Simulation summary

| compound | case | theory | remark | core-level C 1s binding-energy shift (relative to C bonded to H, 2 C and Y in gaseous Y(MeCp)3, 1.41, 1.42 and 2.65 Å from its heavy neighbours) [eV] |
|---|---|---|---|---|
| silanol-terminated SiO2 (α-cristobalite, (101) face) with 4.9 single ≡Si–OH sites per nm² | C atom (bonded to H, 2 C and Y; one of 12 alike) of intact adsorbed Y(MeCp)3, 0.61 nm⁻² coverage | HSE06 ΔSCF on r2SCAN+rVV10 geometries | not checked against measurements | -0.39 |